Simulation summary

Q: What does r2SCAN give for Cu₃Sn₄ (R-3m, rhombohedral)?
A: The Bader volume averaged over Cu sites is 15.1 Å^3 and the Bader volume averaged over Sn sites is 23.8 Å^3.

Task: estimate the r2SCAN+rVV10 result for C₆H₈N₂O₂S (P-1, triclinic).
Answer: Bader volume averaged over C sites 7.2 Å^3, Bader volume averaged over H sites 6.2 Å^3, Bader volume averaged over O sites 17.9 Å^3, Bader volume averaged over N sites 10.1 Å^3 and Bader volume averaged over S sites 24.9 Å^3

Task: estimate the r2SCAN result for Y₄CoBi (P2₁/c, monoclinic).
Answer: Bader volume averaged over Y sites 20.7 Å^3, Bader volume averaged over Co sites 35.9 Å^3 and Bader volume averaged over Bi sites 44.5 Å^3

Task: estimate the r2SCAN result for Ce3Pb3Sn4 (Cmmm).
Answer: Bader volume averaged over Ce sites 23.2 Å^3, Bader volume averaged over Pb sites 30.1 Å^3 and Bader volume averaged over Sn sites 31.8 Å^3

Q: What does r2SCAN give for LaTi₂Pt₂ (I4/mmm, tetragonal)?
A: The Bader volume averaged over La sites is 22.6 Å^3, the Bader volume averaged over Ti sites is 11.1 Å^3 and the Bader volume averaged over Pt sites is 29.4 Å^3.

Q: What does r2SCAN+rVV10 give for RbTaOBr₄ (C2, monoclinic)?
A: The Bader volume averaged over Rb sites is 26.3 Å^3, the Bader volume averaged over Ta sites is 11.2 Å^3, the Bader volume averaged over O sites is 14.8 Å^3 and the Bader volume averaged over Br sites is 35.5 Å^3.

Q: What does r2SCAN give for Pt₂AuZn (R-3m, rhombohedral)?
A: The Bader volume averaged over Pt sites is 17.2 Å^3, the Bader volume averaged over Au sites is 16.8 Å^3 and the Bader volume averaged over Zn sites is 10.4 Å^3.

Q: What does r2SCAN give for ErMnSi (Pnma, orthorhombic)?
A: The Bader volume averaged over Er sites is 16.1 Å^3, the Bader volume averaged over Mn sites is 15.6 Å^3 and the Bader volume averaged over Si sites is 23.8 Å^3.

Task: estimate the r2SCAN+U+rVV10 result for InCrSn2Cl8 (P-1).
Answer: Bader volume averaged over In sites 30.7 Å^3, Bader volume averaged over Cr sites 9.1 Å^3, Bader volume averaged over Sn sites 23.7 Å^3 and Bader volume averaged over Cl sites 28.5 Å^3

Q: What does r2SCAN+rVV10 give for Tl₄PoSe₅ (I4/m, tetragonal)?
A: The Bader volume averaged over Tl sites is 26.3 Å^3, the Bader volume averaged over Po sites is 25.9 Å^3 and the Bader volume averaged over Se sites is 29.6 Å^3.

Task: estimate the r2SCAN result for Au₅Ge₂ (C2/c, monoclinic).
Answer: Bader volume averaged over Au sites 20.4 Å^3 and Bader volume averaged over Ge sites 15.5 Å^3

Task: estimate the r2SCAN result for TaAl (P2₁/m, monoclinic).
Answer: Bader volume averaged over Ta sites 19.6 Å^3 and Bader volume averaged over Al sites 13.6 Å^3

Q: What does r2SCAN+U+rVV10 give for FeSi₂O₆ (C2/c, monoclinic)?
A: The Bader volume averaged over Fe sites is 6.9 Å^3, the Bader volume averaged over Si sites is 2.7 Å^3 and the Bader volume averaged over O sites is 15.5 Å^3.

Task: estimate the r2SCAN result for PdCu₂Zn₆ (P-62m, hexagonal).
Answer: Bader volume averaged over Pd sites 16.8 Å^3, Bader volume averaged over Cu sites 13.5 Å^3 and Bader volume averaged over Zn sites 12.9 Å^3

Q: What does r2SCAN give for CuAu₃Zn₈ (Fmmm, orthorhombic)?
A: The Bader volume averaged over Cu sites is 14.4 Å^3, the Bader volume averaged over Au sites is 22.3 Å^3 and the Bader volume averaged over Zn sites is 13.9 Å^3.

Q: What does r2SCAN give for La₂MoCrC₃ (Cm, monoclinic)?
A: The Bader volume averaged over La sites is 21.1 Å^3, the Bader volume averaged over Mo sites is 16.0 Å^3, the Bader volume averaged over Cr sites is 11.1 Å^3 and the Bader volume averaged over C sites is 14.0 Å^3.

Q: What does r2SCAN give for Y₄NiRh₂ (R-3m, rhombohedral)?
A: The Bader volume averaged over Y sites is 16.9 Å^3, the Bader volume averaged over Ni sites is 21.3 Å^3 and the Bader volume averaged over Rh sites is 33.7 Å^3.

Q: What does r2SCAN give for Ca₅Ag₆In (Immm, orthorhombic)?
A: The Bader volume averaged over Ca sites is 14.7 Å^3, the Bader volume averaged over Ag sites is 31.5 Å^3 and the Bader volume averaged over In sites is 24.9 Å^3.

Task: estimate the r2SCAN result for AgCrS2 (R-3m).
Answer: Bader volume averaged over Ag sites 24.4 Å^3, Bader volume averaged over Cr sites 9.5 Å^3 and Bader volume averaged over S sites 22.2 Å^3

Task: estimate the r2SCAN result for IrCu2Zn5 (I4/mmm).
Answer: Bader volume averaged over Ir sites 19.8 Å^3, Bader volume averaged over Cu sites 12.7 Å^3 and Bader volume averaged over Zn sites 11.8 Å^3

Q: What does r2SCAN give for SrNi₅Si₂ (Immm, orthorhombic)?
A: The Bader volume averaged over Sr sites is 16.5 Å^3, the Bader volume averaged over Ni sites is 13.9 Å^3 and the Bader volume averaged over Si sites is 12.8 Å^3.

Q: What does r2SCAN give for Sc₅Co₄Rh (P4/mmm, tetragonal)?
A: The Bader volume averaged over Sc sites is 10.6 Å^3, the Bader volume averaged over Co sites is 20.2 Å^3 and the Bader volume averaged over Rh sites is 23.1 Å^3.

Task: estimate the r2SCAN+rVV10 result for La2SeS (P4/mmm).
Answer: Bader volume averaged over La sites 23.1 Å^3, Bader volume averaged over Se sites 31.4 Å^3 and Bader volume averaged over S sites 29.3 Å^3

Task: estimate the r2SCAN result for SmCoGa₄ (Cmcm, orthorhombic).
Answer: Bader volume averaged over Sm sites 18.4 Å^3, Bader volume averaged over Co sites 14.3 Å^3 and Bader volume averaged over Ga sites 17.5 Å^3

Task: estimate the r2SCAN result for Ca₂LaNi₉ (R-3m, rhombohedral).
Answer: Bader volume averaged over Ca sites 12.4 Å^3, Bader volume averaged over La sites 19.3 Å^3 and Bader volume averaged over Ni sites 14.4 Å^3

Q: What does r2SCAN give for FePt5Ga2 (Cmmm)?
A: The Bader volume averaged over Fe sites is 9.8 Å^3, the Bader volume averaged over Pt sites is 17.3 Å^3 and the Bader volume averaged over Ga sites is 10.5 Å^3.

Q: What does r2SCAN+rVV10 give for KBeScTe3 (Cmcm)?
A: The Bader volume averaged over K sites is 22.0 Å^3, the Bader volume averaged over Be sites is 3.3 Å^3, the Bader volume averaged over Sc sites is 11.6 Å^3 and the Bader volume averaged over Te sites is 46.3 Å^3.

Task: estimate the r2SCAN+rVV10 result for YSn₃Se₆ (P2₁/m, monoclinic).
Answer: Bader volume averaged over Y sites 15.3 Å^3, Bader volume averaged over Sn sites 20.7 Å^3 and Bader volume averaged over Se sites 30.4 Å^3

Q: What does r2SCAN give for BaPd₂Si (Pmmn, orthorhombic)?
A: The Bader volume averaged over Ba sites is 28.3 Å^3, the Bader volume averaged over Pd sites is 22.2 Å^3 and the Bader volume averaged over Si sites is 18.9 Å^3.

Task: estimate the r2SCAN result for Y₃(BO₃)S₃ (P-1, triclinic).
Answer: Bader volume averaged over Y sites 13.5 Å^3, Bader volume averaged over B sites 1.5 Å^3, Bader volume averaged over O sites 13.8 Å^3 and Bader volume averaged over S sites 26.8 Å^3

Task: estimate the r2SCAN result for LaMgCu₂ (R-3m, rhombohedral).
Answer: Bader volume averaged over La sites 24.8 Å^3, Bader volume averaged over Mg sites 8.0 Å^3 and Bader volume averaged over Cu sites 25.4 Å^3

Task: estimate the r2SCAN result for CaScCu2Ga2 (P-3m1).
Answer: Bader volume averaged over Ca sites 14.8 Å^3, Bader volume averaged over Sc sites 11.0 Å^3, Bader volume averaged over Cu sites 20.0 Å^3 and Bader volume averaged over Ga sites 22.6 Å^3